First-principles data

According to r2SCAN, MnNi<sub>4</sub>Ge(100) surface [C2/m, monoclinic] (d<sub>slab</sub> = 11.2 Å) has a net spin moment of 0.84 μB per atom.
According to HISS, the (101) surface of Hf2Cu2Ga [P4/mbm] (13.2 Å film) (remark: doubtful: it includes the strain energy of another functional's geometry) has a surface energy γ of 2.14 J m⁻².
At the r2SCAN level, the point defect Er<sub>Al</sub> in AlN [Fm-3m, cubic] (12.5% Er doping) shows a calculated widest gap in the density of states around E<sub>F</sub> of 1.515 eV and a calculated energy gap between occupied and unoccupied states of 0.433 eV. Experimentally, undoped AlN (phase not stated) has a band gap of 5.9 eV (298 K, listed as indirect).
At the N12 level, the point defect As<sub>Se</sub> (site 1 of 4) in PbCd<sub>3</sub>Se<sub>4</sub> [Pm, monoclinic] (6.25% As doping) (remark: doubtful: the moment doesn't fit the electron count, so bands are partly filled on this k-mesh) shows a total spin magnetic moment of the cell of 0.558 μ_B and a largest atomic spin magnetic moment of 0.059 μ_B.